Computed values

| Formula | Symmetry | Case | Method | Remark | Result |
|---|---|---|---|---|---|
| the reaction CHCHCHCCHCH* + O* → CHCHCCHCHC* + OH* on Rh(100) | - | - | harmonic transition-state theory on r²SCAN+rVV10//rev-vdW-DF2 | the same calculation in rev-vdW-DF2 missed its lab check on barriers | log10 of the forward rate constant in s⁻¹ (200 °C, per site at unit coverages) 5.7; log10 of the forward rate constant in s⁻¹ (300 °C, per site at unit coverages) 6.9; log10 of the forward rate constant in s⁻¹ (400 °C, per site at unit coverages) 7.7; log10 of the backward rate constant in s⁻¹ (300 °C, per site at unit coverages) 5.3 |
| the aqueous cleavage of the Sn-O bond of Sn(CH3)(OH)2-OSn(OH)2CH3 (a cluster model of a tin-oxo resist) by two HF | - | 3 further explicit waters, etchant at 1 mol/L, its parts already together, a path on which the metal first binds the new group | ωB97M-V/C-PCM//B3LYP-D4 | this method missed its lab check; includes the metal's uptake of water; the metal may hold too few waters; forms with a further bridge, which can be much lower, were left out | Gibbs energy of the product complex relative to the separated reactants (25 °C) -70.9 kJ/mol |
| ZrHfO4 | No. 7 | W substituting for Hf paired with Si substituting for Hf, polar orthorhombic phase, Hf and Zr in alternate (001) planes, charge -1, spin 3/2, about C1 symmetry, nucleus: Zr with 7 O at 2.05 to 2.28 Å, 3.42 Å from the atom with the most spin | HSE06 | - | net spin on the atom (in its Voronoi cell) 0.013 electrons; net s spin on the atom (in its PAW sphere) 0.003 electrons; net d spin on the atom (in its PAW sphere) 0.009 electrons |
| Ga–O bond cleavage in GaF2(H2O)-OGa(OH)2(H2O) (a cluster model of Ga2O3) by H3PO4 in aqueous solution | - | 3 further explicit waters, etchant at 1 mol/L, a path on which the metal first binds the new group | r²SCAN-D4/SMD//B3LYP-D4 | this method missed its lab check; includes the metal's uptake of water; the metal may hold too few waters; forms with a further bridge, which can be much lower, were left out | Gibbs energy of the reactant complex relative to the separated reactants (25 °C) -58.9 kJ/mol; Gibbs energy of the first transition state relative to the separated reactants (Ga-O forms, 25 °C) -27.1 kJ/mol; Gibbs energy of the intermediate relative to the separated reactants (with the bond whole and a new group other than water on the metal, 25 °C) -66.3 kJ/mol; Gibbs energy of the second transition state relative to the separated reactants (Ga-O breaks, 25 °C) -39.1 kJ/mol; Gibbs energy of the product complex relative to the separated reactants (25 °C) -64.3 kJ/mol |
| cubic CdMg3Te4 | No. 215 | Si in an interstitial position, an ordered alloy, in the growth that favours it most, with chemical potentials relative to the elements of 0 eV for Si | r²SCAN+rVV10 with HSE06 band edges | a lower state may be missing; the guest may have taken a host atom's site; an unsure finite-size correction; not checked against measurements | formation energy with Fermi level at valence band top (charge +4) 0.05 eV |
| Si_2O≡Si• center near the interface in model 2 of HfO2/SiO2 on Si(001) | - | 0.5 Å into the Si from interface 1, the upper (001) face of Si against SiO2, total charge 0, reaction: Si• + NH3 → Si-NH2 + H | RPBE + transition-state theory with a kT/h prefactor | one path at one site in one model; the bonds that change differ from those named; the released atom ends up bonded, not free; not checked against measurements | log10 of the zero-point-corrected reverse rate per second (at 125 °C) -0.8; log10 of the zero-point-corrected reverse rate per second (at 400 °C) 5.0 |
| the reactant complex of the gas-phase insertion SiH(CH3)3 + GeH2 → CH3GeH2SiH(CH3)CH3 | - | singlet | ωB97X-D3(BJ) | - | Si-C distance (bond that the reaction breaks) 1.86 Å; Si-C Mayer bond order (bond that the reaction breaks) 1.15; Si-Ge distance (bond that the reaction forms) 3.01 Å; Si-Ge Mayer bond order (bond that the reaction forms) 0.27; Ge-C distance (bond that the reaction forms) 3.68 Å; Ge-C Mayer bond order (bond that the reaction forms) 0.00 |
| clean Si(001)-(2×1) surface | - | reaction Ge2H6(g) → Ge2H5* + H* (dissociative adsorption) at neighbouring atoms of two dimers in one row (bare Ge and bare Ge), 2.36 nm² cell | HSE06-D3(BJ)//r²SCAN+rVV10 | not checked against measurements | adsorption energy before reaction (negative if bound) -0.89 eV |
| a Ga dangling bond (backed by three N) with added SH near the interface of Al2SiO5 on GaN(0001) | - | 0.8 Å into the GaN from interface 1, the Ga face, (0001), of GaN against Al2SiO5 | r2SCAN | one site in one model; a lower structure may be missing; the passivant also bonds to other atoms; a nearby site is lower; a lower state of another sort isn't counted; includes a wider rearrangement of the stack; its depth differs with its charge; the same calculation in HSE06 missed its lab check | transition level above valence band of GaN (+2/0) 1.18 eV |
| triclinic Ge4SeS3 | No. 2 | As substituting for Ge, an ordered alloy, on the 2i site with 2 S + 1 Se neighbours at a mean 2.47 Å | r²SCAN+rVV10 with HSE06 band edges | this method missed its lab check on levels | zero phonon line (hole capture at charge -1) 0.82 eV |
| amorphous In-Zn-O with In:Zn = 1:2 | - | Zn atom (bonded to 4 O; 3.27 Å from the defect) at an O vacancy holding one H (charge +1; as H on metal; the missing O was bonded to 2 In and 2 Zn; nearest metals Zn at 1.9 Å, In at 2.1 Å, In at 2.2 Å, Zn at 2.7 Å and Zn at 3.4 Å) | r2SCAN | not checked against measurements; a learned potential made the glass; includes a lasting rearrangement of the glass; without the cell's charged background, about 0.2 eV higher per unit of positive charge; with the core hole its sign may differ | initial-state Zn 1s binding-energy shift (relative to its element's mean in the defect-free film) 0.03 eV; initial-state Zn 1s binding-energy shift (relative to the same atom without the defect) -0.05 eV |
| β-Ga2O3 | C2/m | Be on Ga's site next to In on Ga's site, charge 0, spin 1/2, on the Ga site with 4 O at a mean 1.84 Å and the Ga site with 6 O at a mean 2.00 Å, about C1 symmetry, nucleus: O with 1 Be at 1.61 Å and 2 Ga at 1.83 to 1.94 Å, 2.55 Å from the atom with the most spin | DD-PBE0 on HSE06 geometries | - | isotropic ¹⁷O hyperfine coupling a -7.90 MHz; axial ¹⁷O hyperfine coupling b (A∥ = a + 2b) -8.56 MHz; quadrupole coupling eQVzz/h of ¹⁷O 5.30 MHz; net spin on the atom (in its Voronoi cell) 0.047 electrons |